Relaxed structures from a DFT study of Cu on Ga's site at the Ga core of the Frank partial of vacancy type in GaAs (F-43m)

They can include metastable forms and reference structures, such as a clean host or a free molecule. Learned potentials proposed many of the starting structures, and made any amorphous part.

The defect in the dipole's cell (As308CuGa307, charge +2), relaxed in r2SCAN:
616
Lattice="21.3215 -21.2769 -1.8854 20.0624 21.2769 1.9412 0 0 16.0337" pbc="T T T"
As 23.969 -11.881 0.048
Ga 26.287 -11.053 0.024
As 26.287 -8.595 0.027
Ga 21.696 -7.762 0.049
Ga 28.532 -7.634 -0.01
As 33.053 -7.416 0.049
Ga 7.865 -6.642 0.044
As 21.696 -5.316 0.048
As 28.516 -5.226 0.006
Ga 23.991 -4.555 0.028
As 7.915 -4.173 0.032
Ga 30.548 -3.882 0.007
Ga 10.278 -3.618 -0.031
Ga 3.354 -2.958 0.031
As 24.097 -2.12 0.03
Ga 26.358 -1.245 0.012
As 3.498 -0.474 0.044
As 37.719 -0.351 0.048
As 19.113 -18.34 0.09
Ga 21.502 -17.58 0.093
As 21.587 -15.119 0.072
Ga 23.945 -14.344 0.058
Ga 16.955 -14.099 0.075
As 17.002 -11.636 0.069
Ga 19.348 -10.951 0.063
Ga 12.435 -10.398 0.076
As 19.375 -8.501 0.061
As 12.447 -7.946 0.089
Ga 14.815 -7.387 0.058
Ga 35.27 -6.246 0.056
As 14.846 -4.956 0.061
Ga 17.19 -4.325 0.066
As 35.276 -3.722 0.054
Ga 37.642 -2.846 0.056
As 17.247 -1.906 0.09
Ga 29.536 -1.699 0.072
Ga 19.559 -1.173 0.07
Ga 12.703 -0.592 0.098
Ga 14.955 2.128 0.22
As 12.603 1.739 0.879
Ga 9.47 7.569 1.788
As 7.362 6.181 1.938
As 14.088 7.667 1.926
As 9.53 10.035 1.879
Ga 11.671 11.354 1.923
Ga 27.461 -14.295 2.034
As 27.471 -11.79 2.039
Ga 29.678 -10.625 2.018
As 29.742 -8.148 2.03
Ga 25.137 -7.796 2.033
As 25.116 -5.349 2.029
Ga 27.358 -4.433 1.98
As 31.853 -4.177 2.048
As 4.506 -3.838 2.033
Ga 6.895 -3.169 2.034
Ga 34.068 -2.895 2.049
As 27.727 -2.027 1.985
Ga 23 -1.266 2.043
As 7.175 -0.656 2.024
As 34.095 -0.289 2.036
Ga 4.816 0.314 2.022
Ga 31.896 0.963 2.05
As 22.979 1.165 2.042
Ga 25.268 1.951 1.996
As 4.973 2.815 2.01
As 32.171 3.455 2.015
Ga 7.38 3.602 2.018
Ga 34.557 4.034 2.019
As 25.307 4.354 2.019
As 18.534 4.527 2.043
Ga 27.642 4.945 1.984
Ga 20.818 5.307 2.022
As 34.658 6.518 2.009
As 27.735 7.367 2.005
As 20.844 7.744 1.993
Ga 30.114 7.875 1.997
Ga 23.155 8.485 1.994
Ga 16.333 8.593 1.963
As 30.128 10.326 1.997
As 23.187 10.924 1.983
As 16.302 11.036 1.951
Ga 25.529 11.595 1.994
Ga 18.609 11.871 1.964
As 25.564 14.044 1.981
As 18.634 14.327 1.956
Ga 20.976 15.106 1.967
As 21.044 17.564 1.96
As 22.686 -18.408 2.102
Ga 17.955 -17.484 2.094
As 25.121 -15.151 2.066
As 18.068 -15.008 2.08
Ga 20.431 -14.279 2.077
As 20.478 -11.818 2.067
As 13.551 -11.333 2.069
Ga 22.813 -11.057 2.055
Ga 15.904 -10.713 2.073
As 22.83 -8.6 2.051
As 15.922 -8.264 2.074
As 8.96 -7.57 2.055
Ga 18.268 -7.623 2.066
Ga 11.309 -6.963 2.064
Ga 31.848 -6.761 2.056
As 18.291 -5.186 2.07
As 11.325 -4.481 2.07
Ga 20.603 -4.459 2.058
Ga 13.733 -4.113 2.067
As 20.692 -2.022 2.063
As 13.709 -1.718 2.077
Ga 16.084 -1.07 2.081
Ga 38.953 0.46 2.054
As 16.261 1.323 2.095
Ga 18.529 2.097 2.067
Ga 13.991 5.272 2.128
As 11.57 4.749 2.541
As 12.748 1.501 3.391
As 10.848 6.889 3.664
Ga 12.891 8.291 3.907
As 12.886 10.73 3.925
As 15.143 14.264 3.947
Ga 26.277 -11.042 4.044
As 26.281 -8.574 4.045
As 12.447 -7.941 4.045
Ga 28.51 -7.557 4.027
As 33.065 -7.433 4.039
As 28.449 -5.123 4.033
Ga 24.006 -4.565 4.046
Ga 30.511 -3.815 4.032
Ga 3.356 -2.962 4.029
As 24.127 -2.129 4.047
Cu 29.1 -1.631 4.018
Ga 26.411 -1.302 4.03
As 3.504 -0.478 4.001
As 30.596 0.197 4.028
Ga 1.167 0.396 3.997
Ga 35.365 0.535 4.043
As 26.39 1.098 4.019
Ga 28.707 1.71 3.985
Ga 15.043 2.119 4.029
As 8.558 2.61 4.046
As 35.631 3.057 4.029
Ga 3.756 3.648 3.996
As 28.794 4.09 4.006
As 21.909 4.449 4.036
Ga 31.188 4.505 4.014
Ga 24.202 5.204 4.015
Ga 17.428 5.354 4.046
As 31.223 6.951 4.009
Ga 33.594 7.488 4.015
As 24.274 7.625 4.001
As 17.436 7.786 3.986
Ga 26.618 8.257 3.997
Ga 19.73 8.592 3.996
As 26.648 10.692 3.994
As 19.746 11.038 3.975
Ga 29.018 11.249 4
Ga 15.128 11.785 3.954
Ga 22.072 11.799 3.983
As 22.12 14.254 3.973
Ga 24.474 14.966 3.983
Ga 17.466 15.136 3.958
As 17.501 17.604 3.951
Ga 19.873 18.402 3.959
As 19.969 20.878 3.951
As 19.116 -18.34 4.103
Ga 21.505 -17.582 4.107
As 21.586 -15.119 4.085
Ga 23.943 -14.344 4.074
Ga 16.958 -14.1 4.083
As 23.963 -11.878 4.062
As 17.004 -11.637 4.075
Ga 19.351 -10.951 4.072
Ga 12.438 -10.394 4.06
As 19.378 -8.501 4.069
Ga 21.7 -7.763 4.059
Ga 14.812 -7.371 4.084
Ga 7.859 -6.638 4.059
Ga 35.273 -6.24 4.059
As 21.706 -5.316 4.059
As 14.837 -4.934 4.094
Ga 17.186 -4.324 4.076
As 7.901 -4.167 4.064
As 35.273 -3.71 4.053
Ga 37.641 -2.841 4.065
As 17.248 -1.904 4.066
Ga 19.561 -1.168 4.055
Ga 12.71 -0.786 4.136
As 37.707 -0.346 4.061
Ga 8.249 0.108 4.148
As 19.575 1.263 4.098
Ga 21.875 2.016 4.056
As 15.169 4.513 4.088
Ga 10.269 -3.644 4.176
Ga 11.03 3.092 4.254
As 10.355 -1.225 4.816
Ga 9.557 7.328 5.787
As 9.597 9.885 5.831
As 7.35 6.145 5.9
As 13.991 7.538 5.939
Ga 11.676 11.327 5.923
Ga 27.495 -14.317 6.047
As 27.486 -11.807 6.035
Ga 29.707 -10.669 5.951
As 29.755 -8.179 6.002
Ga 31.847 -6.764 6.017
As 31.848 -4.179 6.026
As 4.47 -3.853 6.042
Ga 34.062 -2.902 6.049
Ga 22.986 -1.281 6.048
Ga 4.668 0.335 6.031
Ga 31.903 0.973 5.989
As 23.001 1.152 6.047
Ga 25.272 1.958 6.03
As 4.957 2.818 6
As 32.176 3.46 6.025
Ga 7.381 3.596 6.018
Ga 34.568 4.036 6.035
As 25.31 4.356 6.025
Ga 27.634 4.968 6.005
Ga 20.803 5.299 6.04
As 34.659 6.519 6.026
As 27.741 7.381 6.004
As 20.854 7.738 5.997
Ga 30.124 7.879 6.015
Ga 16.247 8.525 5.98
Ga 23.162 8.484 6.002
As 30.131 10.328 6.007
As 23.189 10.922 5.989
As 16.28 10.989 5.961
Ga 25.533 11.582 5.996
Ga 18.59 11.848 5.974
As 25.564 14.034 5.99
As 18.626 14.31 5.963
Ga 20.97 15.097 5.972
As 21.043 17.559 5.963
As 22.698 -18.408 6.115
Ga 17.953 -17.483 6.104
As 25.139 -15.152 6.075
As 18.065 -15.007 6.091
Ga 20.427 -14.278 6.086
As 20.476 -11.817 6.078
As 13.541 -11.311 6.079
Ga 22.809 -11.054 6.067
Ga 15.904 -10.725 6.079
As 22.829 -8.598 6.065
As 15.924 -8.282 6.076
Ga 25.134 -7.791 6.055
As 8.973 -7.577 6.061
Ga 18.268 -7.626 6.074
Ga 11.358 -7.093 6.077
As 25.116 -5.343 6.062
As 18.289 -5.191 6.076
As 11.411 -4.666 6.083
Ga 20.601 -4.463 6.064
Ga 27.358 -4.423 6.083
Ga 13.745 -4.011 6.101
Ga 6.837 -3.17 6.064
As 20.669 -2.026 6.064
As 27.732 -2.015 6.08
As 13.858 -1.567 6.143
Ga 16.206 -1.03 6.087
As 6.926 -0.64 6.084
As 34.087 -0.291 6.054
Ga 38.968 0.459 6.061
As 16.06 1.373 6.133
Ga 18.39 2.113 6.079
As 18.507 4.539 6.069
Ga 13.896 5.086 6.074
As 12.111 3.441 6.387
As 10.385 -1.189 7.342
As 10.707 6.87 7.841
Ga 12.823 8.216 7.933
As 12.87 10.684 7.93
As 15.138 14.257 7.948
Ga 26.287 -11.053 8.047
Ga 28.532 -7.635 8.037
As 33.053 -7.415 8.028
As 28.517 -5.228 8.046
As 7.916 -4.173 8.048
Ga 10.279 -3.619 7.985
Ga 3.356 -2.959 8.047
Ga 29.485 -1.744 8.036
Ga 8.335 0.204 7.964
Ga 1.165 0.397 8.036
As 30.551 0.448 8.046
As 19.582 1.258 8.044
Ga 21.88 2.014 8.044
As 8.591 2.82 8.046
As 35.63 3.055 8.044
Ga 3.776 3.649 8.005
As 28.773 4.179 8.047
As 21.918 4.447 8.038
Ga 31.187 4.504 8.037
Ga 24.207 5.205 8.038
As 31.225 6.952 8.026
Ga 33.591 7.505 8.028
As 24.272 7.625 8.011
As 17.445 7.787 7.981
Ga 26.617 8.25 8.016
Ga 19.737 8.589 7.992
As 26.646 10.686 8.001
As 19.747 11.035 7.98
Ga 29.013 11.246 8.01
Ga 15.109 11.77 7.955
Ga 22.071 11.794 7.989
As 22.111 14.247 7.98
Ga 24.461 14.955 7.987
Ga 17.464 15.133 7.963
As 17.504 17.605 7.955
Ga 19.882 18.404 7.965
As 19.997 20.881 7.957
As 19.114 -18.341 8.109
Ga 21.503 -17.581 8.111
As 21.587 -15.119 8.089
Ga 23.945 -14.344 8.077
Ga 16.957 -14.098 8.096
As 23.969 -11.881 8.067
As 17.002 -11.635 8.088
Ga 19.349 -10.951 8.082
Ga 12.436 -10.397 8.097
As 26.286 -8.595 8.052
As 19.374 -8.501 8.08
As 12.448 -7.945 8.107
Ga 21.695 -7.763 8.071
Ga 14.816 -7.387 8.076
Ga 7.866 -6.642 8.06
Ga 35.269 -6.242 8.059
As 21.693 -5.317 8.073
As 14.848 -4.956 8.078
Ga 23.989 -4.563 8.069
Ga 17.192 -4.325 8.083
Ga 30.558 -3.896 8.071
As 35.271 -3.714 8.055
Ga 37.64 -2.843 8.068
As 24.081 -2.126 8.065
As 17.249 -1.906 8.104
Ga 26.356 -1.309 8.057
Ga 19.563 -1.173 8.082
Ga 12.704 -0.594 8.111
As 3.499 -0.474 8.059
As 37.707 -0.347 8.061
Ga 35.363 0.534 8.06
As 26.344 1.097 8.066
Ga 28.599 1.835 8.093
As 15.111 4.529 8.116
Ga 17.385 5.357 8.078
Ga 14.958 2.125 8.232
Ga 10.731 4.358 8.163
As 12.606 1.739 8.887
Ga 9.47 7.574 9.797
As 14.089 7.669 9.937
As 9.53 10.038 9.886
Ga 11.672 11.356 9.915
Ga 29.686 -10.636 10.033
Ga 27.404 -4.408 10.046
As 4.507 -3.841 10.048
As 7.175 -0.656 10.04
Ga 4.816 0.314 10.037
As 4.974 2.815 10.027
Ga 7.38 3.603 10.034
Ga 34.563 4.041 10.047
As 25.3 4.361 10.045
Ga 20.819 5.307 10.044
As 7.363 6.183 9.953
As 34.659 6.523 10.034
As 27.73 7.39 10.029
As 20.845 7.744 10.007
Ga 30.115 7.876 10.035
Ga 23.156 8.485 10.016
Ga 16.334 8.593 9.978
As 30.13 10.328 10.018
As 23.187 10.924 9.998
As 16.304 11.035 9.964
Ga 25.53 11.594 9.998
Ga 18.611 11.871 9.98
As 25.565 14.043 9.991
As 18.635 14.326 9.971
Ga 20.977 15.105 9.982
As 21.045 17.564 9.975
As 22.686 -18.41 10.119
Ga 17.952 -17.486 10.112
As 25.122 -15.153 10.084
As 18.069 -15.009 10.099
Ga 20.431 -14.278 10.095
Ga 27.463 -14.299 10.051
As 20.48 -11.816 10.085
As 27.475 -11.797 10.057
As 13.55 -11.332 10.089
Ga 22.816 -11.052 10.073
Ga 15.903 -10.713 10.091
As 22.837 -8.593 10.071
As 15.921 -8.264 10.092
As 29.765 -8.171 10.052
Ga 25.145 -7.781 10.059
As 8.961 -7.565 10.072
Ga 18.267 -7.623 10.085
Ga 11.31 -6.96 10.081
Ga 31.888 -6.789 10.058
As 25.146 -5.328 10.061
As 18.287 -5.186 10.089
As 11.325 -4.478 10.087
Ga 20.598 -4.459 10.08
As 31.897 -4.274 10.063
Ga 13.733 -4.111 10.083
Ga 6.895 -3.169 10.051
Ga 34.063 -2.934 10.065
As 20.679 -2.021 10.081
As 27.725 -1.972 10.056
As 13.709 -1.716 10.091
Ga 22.98 -1.259 10.075
Ga 16.085 -1.07 10.097
As 34.083 -0.304 10.058
Ga 38.953 0.458 10.067
Ga 31.912 0.988 10.079
As 22.964 1.17 10.069
As 16.263 1.323 10.106
Ga 25.249 1.96 10.097
Ga 18.53 2.098 10.073
As 32.174 3.472 10.052
As 18.535 4.527 10.059
Ga 27.627 4.977 10.087
Ga 13.992 5.273 10.141
As 11.57 4.753 10.553
As 12.749 1.503 11.403
As 10.848 6.891 11.675
Ga 12.889 8.296 11.915
As 12.881 10.735 11.929
Ga 28.512 -7.597 12.044
Ga 3.355 -2.965 12.045
As 3.504 -0.48 12.016
Ga 1.167 0.395 12.011
Ga 15.044 2.122 12.043
Ga 3.756 3.647 12.013
As 31.22 6.942 12.039
Ga 33.585 7.489 12.04
As 24.271 7.625 12.02
As 17.435 7.787 12.003
Ga 26.605 8.291 12.016
Ga 19.732 8.59 12.014
As 26.644 10.717 12.006
As 19.746 11.038 11.991
Ga 29.019 11.255 12.019
Ga 15.125 11.784 11.964
Ga 22.073 11.799 12
As 15.14 14.263 11.953
As 22.119 14.253 11.989
Ga 24.474 14.963 11.998
Ga 17.463 15.135 11.97
As 17.5 17.604 11.962
Ga 19.873 18.4 11.973
As 19.969 20.877 11.964
As 19.116 -18.342 12.119
Ga 21.504 -17.584 12.123
As 21.586 -15.121 12.102
Ga 23.942 -14.347 12.091
Ga 16.953 -14.103 12.099
As 23.962 -11.882 12.079
As 17.003 -11.639 12.092
Ga 26.276 -11.051 12.061
Ga 19.35 -10.951 12.089
Ga 12.44 -10.387 12.077
As 26.282 -8.59 12.063
As 19.377 -8.502 12.086
As 12.449 -7.935 12.062
Ga 21.699 -7.762 12.076
As 33.077 -7.464 12.059
Ga 14.812 -7.367 12.101
Ga 7.859 -6.635 12.077
Ga 35.276 -6.258 12.073
As 21.706 -5.316 12.077
As 28.5 -5.196 12.053
As 14.835 -4.93 12.111
Ga 24.005 -4.557 12.066
Ga 17.183 -4.322 12.093
As 7.901 -4.164 12.08
Ga 30.55 -3.887 12.055
As 35.283 -3.73 12.067
Ga 37.643 -2.846 12.079
As 24.097 -2.121 12.071
As 17.241 -1.903 12.085
Ga 29.544 -1.706 12.07
Ga 19.551 -1.165 12.075
Ga 26.356 -1.243 12.072
As 37.713 -0.35 12.07
As 30.538 0.494 12.065
Ga 35.372 0.526 12.06
As 26.399 1.14 12.07
As 19.554 1.266 12.111
Ga 21.845 2.024 12.078
As 8.558 2.61 12.062
As 35.628 3.053 12.053
As 28.745 4.119 12.067
As 15.167 4.517 12.103
As 21.91 4.455 12.055
Ga 31.134 4.489 12.064
Ga 24.211 5.2 12.07
Ga 17.429 5.354 12.063
Ga 10.269 -3.641 12.194
Ga 12.711 -0.783 12.152
Ga 8.249 0.109 12.164
Ga 11.028 3.096 12.266
As 10.355 -1.222 12.833
Ga 28.616 1.826 12.814
Ga 9.561 7.317 13.804
As 9.602 9.868 13.848
As 7.351 6.139 13.917
Ga 11.68 11.313 13.941
Ga 29.716 -10.681 13.97
As 29.779 -8.201 14.014
Ga 4.667 0.334 14.047
As 4.956 2.816 14.016
As 32.163 3.414 14.05
Ga 7.379 3.593 14.035
As 25.343 4.339 14.046
Ga 27.667 5.067 14.042
As 34.656 6.515 14.043
As 13.985 7.547 13.954
As 27.715 7.46 14.03
As 20.854 7.738 14.016
Ga 30.111 7.89 14.034
Ga 16.245 8.527 13.996
Ga 23.163 8.485 14.022
As 30.136 10.339 14.025
As 23.188 10.924 14.007
As 16.275 10.991 13.977
Ga 25.53 11.589 14.016
Ga 18.587 11.848 13.991
As 25.562 14.039 14.009
As 18.621 14.31 13.979
Ga 20.967 15.097 13.989
As 21.041 17.558 13.978
As 22.697 -18.408 14.131
Ga 17.949 -17.484 14.118
As 25.14 -15.154 14.091
As 18.066 -15.007 14.106
Ga 20.427 -14.277 14.102
Ga 27.497 -14.321 14.063
As 20.478 -11.814 14.094
As 27.49 -11.813 14.051
As 13.539 -11.312 14.094
Ga 22.813 -11.049 14.083
Ga 15.901 -10.727 14.095
As 22.836 -8.59 14.079
As 15.922 -8.283 14.093
Ga 25.143 -7.774 14.065
As 8.974 -7.572 14.078
Ga 18.265 -7.628 14.091
Ga 11.359 -7.09 14.094
Ga 31.886 -6.783 14.052
As 25.147 -5.322 14.067
As 18.284 -5.193 14.092
As 11.41 -4.663 14.101
Ga 20.594 -4.464 14.079
Ga 27.401 -4.389 14.055
As 31.895 -4.266 14.054
Ga 13.744 -4.007 14.118
As 4.469 -3.854 14.06
Ga 6.836 -3.17 14.082
Ga 34.076 -2.941 14.07
As 20.655 -2.028 14.084
As 27.745 -1.959 14.055
Ga 22.961 -1.264 14.069
Ga 16.203 -1.027 14.107
As 6.925 -0.64 14.101
As 34.133 -0.329 14.067
Ga 38.97 0.456 14.075
Ga 31.945 0.877 14.065
As 22.943 1.164 14.068
Ga 25.218 1.913 14.059
Ga 18.381 2.115 14.1
Ga 34.538 4.031 14.052
As 18.505 4.541 14.088
Ga 13.892 5.095 14.087
Ga 20.803 5.298 14.061
As 13.856 -1.563 14.161
As 16.053 1.376 14.153
As 12.11 3.446 14.397
Ga 28.623 1.82 15.3
As 10.384 -1.188 15.36
As 10.706 6.865 15.864
Ga 8.335 0.204 15.981
As 26.405 1.138 16.046
Ga 3.775 3.647 16.022
As 28.747 4.121 16.019
Ga 31.137 4.484 16.036
Ga 24.22 5.195 16.026
As 31.219 6.939 16.033
Ga 33.58 7.502 16.039
As 24.27 7.622 16.031
As 17.442 7.788 15.998
Ga 12.822 8.215 15.958
Ga 26.606 8.276 16.046
Ga 19.736 8.589 16.009
As 12.864 10.684 15.96
As 26.641 10.705 16.031
As 19.745 11.035 15.997
Ga 29.012 11.252 16.026
Ga 15.105 11.767 15.976
Ga 22.07 11.795 16.007
As 22.109 14.247 15.998
As 15.135 14.253 15.973
Ga 24.46 14.955 16.007
Ga 17.46 15.131 15.982
As 17.503 17.603 15.973
Ga 19.88 18.402 15.982
As 19.998 20.879 15.973
Ga 1.163 0.397 16.053
As 30.545 0.492 16.065
Ga 35.381 0.527 16.069
As 19.565 1.259 16.071
Ga 21.857 2.017 16.068
As 8.589 2.818 16.063
As 35.629 3.052 16.052
As 21.922 4.449 16.058
As 15.105 4.533 16.133
Ga 17.381 5.357 16.097
Ga 10.731 4.352 16.182
